[TASK on r2SCAN geometries] InSb (F-43m) with Zn on 3.12% of the In sites (4.5×10²⁰ cm⁻³), periodic array of neutral dopants, at the undoped r2SCAN+rVV10 lattice, no spin-orbit coupling (remark: not checked against measurements): rms hole–defect scattering matrix element of the dopant multiplied by supercell volume Ω, for q = 0.48 Å⁻¹ at 0.25 eV from the valence band maximum = 33 eV Å³
[HSE06 on r2SCAN geometries] beryllium-doped cubic BN (space group F-43m), 1.56% B-site substitution, 1.3×10²¹ cm⁻³, periodically repeated neutral dopants, lattice constants fixed at the undoped r2SCAN values, no SOC (remark: not checked against measurements): rms hole–defect scattering matrix element of the dopant multiplied by supercell volume Ω, for q = 0.75 Å⁻¹ at 0.30 eV from the valence band maximum = 14 eV Å³
[r2SCAN] Ge (Fd-3m) with Cd on 1.56% of the Ge sites (6.8×10²⁰ cm⁻³), periodic array of neutral dopants, at the undoped r2SCAN lattice, no spin-orbit coupling, conduction band edge taken at L (remark: not checked against measurements): rms hole–defect scattering matrix element of the dopant multiplied by supercell volume Ω, for q = 0.55 Å⁻¹ at 0.38 eV from the valence band maximum = 180 eV Å³